| Formula | Symmetry | Theory | net spin moment [μB/atom] |
|---|---|---|---|
| Cd₅Te₄I₂ | Cm | optB86b-vdW | 0.0 |